With Band-to-band tunnelling model with HSE06 gap and PBE momentum matrix elements, we obtain for a 10-µm-thick 3C-Al<sub>2</sub>GaInN<sub>4</sub> drift layer with a doping concentration of 1 × 10¹⁶ cm⁻³ a log₁₀ of the tunnelling current density J<sub>t</sub> at the breakdown voltage of -10.8 A/cm².
With VASP (mBJ), we obtain for 1.05 µm of AlP, doped to 1e15 cm⁻³ (remark: an upper limit) a log₁₀ of the tunnelling current density J<sub>t</sub> at the breakdown voltage of -20 A/cm².
Calculations on 0.65 µm of Ga4As3P, doped to 1e15 cm⁻³ with band-to-band tunnelling in the simulated diode, from HSE06-matched PBE bands yield a log₁₀ of the tunnelling current density J<sub>t</sub> at the breakdown voltage of -18.4 A/cm².
Calculations on a 10 µm, 7×10¹⁵ cm⁻³ doped 2H-GaN drift layer with Band-to-band tunnelling model with HSE06 gap and PBE momentum matrix elements yield a log₁₀ of the tunnelling current density J<sub>t</sub> at the breakdown voltage of -18.9 A/cm².
With VASP (PBE), we obtain for 1.3 µm of GaP, doped to 1e16 cm⁻³ (remark: an upper limit) a log₁₀ of the tunnelling current density J<sub>t</sub> at the breakdown voltage of -20 A/cm².
With VASP (mBJ), we obtain for 10 um 3C-C with 5E15/cm3 doping (remark: an upper limit) a log₁₀ of the tunnelling current density J<sub>t</sub> at the breakdown voltage of -20 A/cm².
With band-to-band tunnelling in the simulated diode, from HSE06-matched PBE bands, we obtain for 1.05 µm of Al3GaAs3P, doped to 1e15 cm⁻³ (remark: an upper limit) a log₁₀ of the tunnelling current density J<sub>t</sub> at the breakdown voltage of -20 A/cm².
With VASP (PBE), we obtain for a 4-µm-thick zinc-blende SiC drift layer with a doping concentration of 7×10¹⁵ cm⁻³ (remark: an upper limit) a log₁₀ of the tunnelling current density J<sub>t</sub> at the breakdown voltage of -20 A/cm².
With VASP (mBJ), we obtain for a 10-µm-thick 3C-BP drift layer with a doping concentration of 1 × 10¹⁶ cm⁻³ (remark: an upper limit) a log₁₀ of the tunnelling current density J<sub>t</sub> at the breakdown voltage of -20 A/cm².
Calculations on a 20 µm, 4×10¹⁵ cm⁻³ doped 2H-Al<sub>2</sub>AsP drift layer with VASP (PBE) (remark: an upper limit) yield a log₁₀ of the tunnelling current density J<sub>t</sub> at the breakdown voltage of -20 A/cm².
With VASP (mBJ), we obtain for a 9 µm, 2×10¹⁵ cm⁻³ doped 2H-BN drift layer (remark: an upper limit) a log₁₀ of the tunnelling current density J<sub>t</sub> at the breakdown voltage of -20 A/cm².
Calculations on AlGaAs<sub>2</sub> (1 µm, 1e15 cm⁻³ doping) with VASP (mBJ) (remark: an upper limit) yield a log₁₀ of the tunnelling current density J<sub>t</sub> at the breakdown voltage of -20 A/cm².
With Quantum ESPRESSO (PBE), we obtain for a 20-µm-thick zinc-blende BN drift layer with a doping concentration of 5×10¹⁵ cm⁻³ (remark: an upper limit) a log₁₀ of the tunnelling current density J<sub>t</sub> at the breakdown voltage of -20 A/cm².
Calculations on AlAs (0.7 µm, 1e15 cm⁻³ doping) with VASP (mBJ) (remark: an upper limit) yield a log₁₀ of the tunnelling current density J<sub>t</sub> at the breakdown voltage of -20 A/cm².
With VASP (mBJ), we obtain for Ga<sub>2</sub>AsP (0.92 µm, 1e15 cm⁻³ doping) (remark: an upper limit) a log₁₀ of the tunnelling current density J<sub>t</sub> at the breakdown voltage of -20 A/cm².
With VASP (PBE), we obtain for AlSb (0.65 µm, 1e15 cm⁻³ doping) (remark: an upper limit) a log₁₀ of the tunnelling current density J<sub>t</sub> at the breakdown voltage of -20 A/cm².
Calculations on 1.4 µm of Al4AsSb3, doped to 1e15 cm⁻³ with band-to-band tunnelling in the simulated diode, from HSE06-matched PBE bands (remark: an upper limit) yield a log₁₀ of the tunnelling current density J<sub>t</sub> at the breakdown voltage of -20 A/cm².
With band-to-band tunnelling in the simulated diode, from HSE06-matched PBE bands, we obtain for (GeSi)(Si) (1.38 µm, 2e15 cm⁻³ doping) (remark: an upper limit) a log₁₀ of the tunnelling current density J<sub>t</sub> at the breakdown voltage of -20 A/cm².
With VASP (mBJ), we obtain for Ga<sub>3</sub>InP<sub>4</sub> (0.92 µm, 1e15 cm⁻³ doping) (remark: an upper limit) a log₁₀ of the tunnelling current density J<sub>t</sub> at the breakdown voltage of -20 A/cm².